We ran r2SCAN on HSE06 geometries on the N_O-Mg_Hf complex in baddeleyite-type HfO2 (charge +2, spin 1/2, on the O site with 3 Hf at a mean 2.08 Å, about C1 symmetry, nucleus: N with 2 O at 1.31 to 1.36 Å, 1 Mg at 2.03 Å and 1 Hf at 2.61 Å, part of the defect and with the most spin) and found that its quadrupole coupling eQVzz/h of ¹⁴N is 4.88 MHz and its net spin on the atom (in its Voronoi cell) is 0.546 electrons.
When Si_i in beta-Si3N4 (charge +3, spin 1/2, about Cs symmetry, nucleus: N with 3 Si at 1.76 to 1.80 Å, 2.29 Å from the atom with the most spin) is calculated with r2SCAN on HSE06 geometries (remark: the sign means little, as η is near 1), the quadrupole coupling eQVzz/h of ¹⁴N is 0.61 MHz.